Compound, System, Theory, Remark, O 1s core-electron binding energy (CEBE) relative to vacuum after calibration to a single measured line [eV], O 1s binding energy shift relative to the substrate peak [eV], Initial-state contribution to the substrate-referenced oxygen 1s binding-energy shift [eV], Screening component of the substrate-referenced oxygen 1s binding-energy shift [eV]
amorphous SiO2 bearing 4.1 silicon-bound CH3 groups per square nanometer, surface O atom (bonded to 2 Si; 1.6 Å below the surface's top heavy atom; one of 14 alike), r2SCAN ΔSCF on r2SCAN+rVV10 geometries, "its lab check passed, but had no case like this; one small patch, and a learned potential made the glass", 537.11, -0.23, -0.17, -0.06